First-principles data

When P vacancy in CuAlP2Se6 [R3] (site 3a at 0 0 0.78, in the growth that favours it most) is calculated with r2SCAN+rVV10 with HSE06 band edges, the formation energy in the -3 charge state with the Fermi level at the valence band maximum is 6.76 eV. We ran r2SCAN+rVV10 with HSE06 band edges on oxygen-site fluorine (FO) in C8H7KO2S [No. 14] (4e site (0.1, 0.06, 0.66), in equilibrium with the decomposition products of the host) (remark: further charges may be stable) and found that its formation energy in the +1 charge state with the Fermi level at the valence band maximum is 0.60 eV and its formation energy in the 0 charge state with the Fermi level at the valence band maximum is 2.04 eV.